At the HSE06@PBE level, a 2D sheet of MoSeTe shows a calculated Eg (direct) of 1.726 eV.
According to PBE+D3(BJ), ordered Zn0.25Cd0.75Se (space group I-42m) (-0.8% uniaxial strain along [110]) has a cell volume per atom of 23.4 A^3/atom.